vdW-DF3-opt2 gives tetragonal W₃TaGeSi₇ (P4mm) a density of states within about 0.4 eV of the Fermi energy of 0.198 states/eV per atom.